Computed values

Q: What does HSE06-D3(BJ)//r²SCAN+rVV10 give for the ligand transfer F* + Si(CH3)3(NMe2) → NMe2* + SiF(CH3)3, which hands NMe2 to a top Zn atom (originally bonded to 4 F and 1 O) on fluorinated wurtzite ZnO(10-10) with 11.9 F/nm² (in-plane supercell area: 1.34 nm2) (remark: r2SCAN+rVV10 missed its lab check on barriers; a higher saddle may lie on the way; a spin crossing wasn't calculated; its electronic state is in doubt; the barrier may be largely the molecule's release from another site; the path was followed in a higher electronic state; the surface is metastable, as it has a lower form)?
A: The Ea,rev (from the adsorbed products) is 0.24 eV.

Q: What does LAK on r²SCAN geometries give for an In atom (bonded to 6 O at 2.08 to 2.40 Å) in InGaZnO4 in the amorphous phase (sample 6, generated by quenching, no defect introduced) (remark: such values missed their lab check, which had only other elements; a learned potential made the glass; the sign means little, as η is near 1)?
A: The C_Q (e²qQ/h) of ¹¹⁵In is 167 MHz.